DFT results

* one Cu atom on free-standing graphene with a trivacancy: rev-vdW-DF2 on r2SCAN+rVV10 geometries (remark: the same calculation in r2SCAN+rVV10 missed its lab check) E_bind at the most favourable binding site, free-atom reference, positive when bound 4.91 eV, energy relative to an adatom on the pristine sheet at its deepest site -4.53 eV
* gas-phase reaction Hf(CH3O)3Cp + cyclo[NHSiH2NHSiH2] → Hf(NHSiH2NHSiH2(cyclo[CHCHCHCHCH]))(CH3O)3, second reactant: a molecular model of a silazane ring of two Si; surface modeled: silicon nitride: ωB97X-D3(BJ) (remark: another of the model's groups binds in the highest saddle, which may lie too low; a structure keeps a stray imaginary mode) entropy of activation at 298 K and 1 bar (singlet pathway, from separated reactants) -200.8 J/(mol K), ΔZPVE from the separated reactants to the singlet TS 7.7 kJ mol⁻¹